Formula; Symmetry; Case; Functional; Remark; Result
CaLaLuZn; I4/mmm; -; GGA-PBEsol; -; "density of states within about 0.2 eV of the Fermi level 1.141 states/eV per atom; shear modulus (Hill average) 22.03 GPa; Young's modulus (Hill average) 54.36 GPa; elastic constant C11 68.04 GPa; elastic constant C12 22.78 GPa; elastic constant C13 21.16 GPa"
AlZnMgCa; F-43m; at 1.5 GPa; LDA; -; "density of states within about 0.2 eV of the Fermi level 0.293 states/eV per atom; mean Fermi velocity 9.224 10⁵ m/s"
Ni3Si; I4/mmm; -; r²SCAN; -; "density of states within about 0.2 eV of the Fermi level 0.595 states/eV per atom; mean Fermi velocity 3.867 10⁵ m/s; Drude plasma energy (mean over directions) 5.370 eV; Drude plasma energy (in the basal plane) 4.420 eV; Drude plasma energy (along c) 6.886 eV; resistivity times mean free path, ρλ (mean over directions) 8.531 10⁻¹⁶ Ω m²"
CaY2Pt3; P4/mmm; on the lattice of CaSc2Pt3; SCAN; -; density of states within about 0.2 eV of the Fermi level 0.408 states/eV per atom
InTe-II; -; -; r²SCAN; -; "density of states within about 0.2 eV of the Fermi level 0.485 states/eV per atom; mean Fermi velocity 9.345 10⁵ m/s"
NiIr; P4/mmm; -; HSE; -; "density of states within about 0.2 eV of the Fermi level 0.724 states/eV per atom; mean Fermi velocity 5.368 10⁵ m/s"
CaAg4As2; R-3m; -; GGA-PBEsol; -; "density of states within about 0.2 eV of the Fermi level 0.124 states/eV per atom; shear modulus (Hill average) 21.87 GPa; Young's modulus (Hill average) 59.75 GPa; elastic constant C11 140.6 GPa; elastic constant C12 75.73 GPa; elastic constant C13 43.42 GPa"
InAgS2; Pmn21; -; r²SCAN; -; density of states within about 0.2 eV of the Fermi level 0.041 states/eV per atom
HfCo2ZnGe2; P-3m1; -; r²SCAN; -; "density of states within about 0.2 eV of the Fermi level 0.692 states/eV per atom; Drude plasma energy (mean over directions) 3.724 eV; Drude plasma energy (in the basal plane) 3.683 eV; Drude plasma energy (along c) 3.805 eV; resistivity times mean free path, ρλ (mean over directions) 11.91 10⁻¹⁶ Ω m²; resistivity times mean free path, ρλ (in the basal plane) 12.23 10⁻¹⁶ Ω m²"
3R-NbSe2; R3m; biaxial ε∥ = +0.5%, (0001) plane; rVV10; -; "density of states within about 0.2 eV of the Fermi level 1.012 states/eV per atom; mean Fermi velocity 2.206 10⁵ m/s; energy relative to the unstrained cell 0.656 meV/atom; mean in-plane stress, positive in tension 0.843 GPa"
CuLaTe; P4/nmm; -; r2SCAN+SOC; -; density of states within about 0.2 eV of the Fermi level 0.141 states/eV per atom
Y3LaSb2Se2; Pm; biaxial ε∥ = -1.5%, (100) plane; vdW-DF-cx; -; "density of states within about 0.2 eV of the Fermi level 0.406 states/eV per atom; energy relative to the unstrained cell 3.783 meV/atom; mean in-plane stress, positive in tension -1.489 GPa"
Zr2O; P-3m1; -; HISS; -; "density of states within about 0.2 eV of the Fermi level 0.214 states/eV per atom; mean Fermi velocity 7.500 10⁵ m/s"
InGdPtGe2; I-4m2; -; AM05+U; -; "density of states within about 0.2 eV of the Fermi level 0.492 states/eV per atom; spin polarisation near the Fermi level -1.79 %; largest spin moment on one atom 6.935 μB"
SnPdLu; P-62m; -; GGA-PBEsol; -; density of states within about 0.2 eV of the Fermi level 0.350 states/eV per atom
LiZrHf2N; P4/mmm; -; r2SCAN-L; -; density of states within about 0.2 eV of the Fermi level 0.540 states/eV per atom
ordered ScTe0.5Se0.5; R-3m; -; PBEsol+SOC; -; "density of states within about 0.2 eV of the Fermi level 0.582 states/eV per atom; mean Fermi velocity 3.187 10⁵ m/s"
CsVI6; C2/m; -; r²SCAN; doubtful: it relaxed to a cell whose proportions differ from the given one's by over 8%; "density of states within about 0.2 eV of the Fermi level 0.419 states/eV per atom; spin polarisation near the Fermi level 29.42 %; largest spin moment on one atom 2.287 μB"
CuTe; P42/mnm; -; MS-B86bl; -; density of states within about 0.2 eV of the Fermi level 0.791 states/eV per atom
GeSi6C; R3m; +2.4% strain along [1-100], no Poisson relaxation; AM05; -; density of states within about 0.2 eV of the Fermi level 0.048 states/eV per atom
TaTiSn2C4; P3m1; -; LDA; -; density of states within about 0.2 eV of the Fermi level 0.212 states/eV per atom
AgRh2Y3; P4/mmm; biaxial ε∥ = -1.5%, (001) plane; r²SCAN; doubtful; "density of states within about 0.2 eV of the Fermi level 0.710 states/eV per atom; energy relative to the unstrained cell 4.555 meV/atom"
ordered Zr0.5Hf0.5S1.5Te0.5; P3m1; biaxial ε∥ = +0.5%, (0001) plane; OFR2; -; density of states within about 0.2 eV of the Fermi level 0.231 states/eV per atom
AlAg3; Cmmm; -; AM05; -; "density of states within about 0.2 eV of the Fermi level 0.270 states/eV per atom; mean Fermi velocity 9.891 10⁵ m/s; Drude plasma energy (mean over directions) 7.859 eV; resistivity times mean free path, ρλ (mean over directions) 9.699 10⁻¹⁶ Ω m²"